Simulation summary

## α-Al<sub>2</sub>O<sub>3</sub>, substitutional F on the O site complexed with substitutional Cl on the O site, charge +1, spin 1/2, about C1 symmetry, nucleus: Al with 4 O at 1.77 to 2.01 Å and 1 Cl at 2.18 Å, 2.56 Å from the atom with the most spin
DD-PBE0 on HSE06 geometries results
remark: this charge is never the stable one; the isotropic part lacks core polarization
²⁷Al Fermi contact coupling A<sub>iso</sub>: 495 MHz
²⁷Al anisotropic hyperfine constant b (A∥ = a + 2b): 25.6 MHz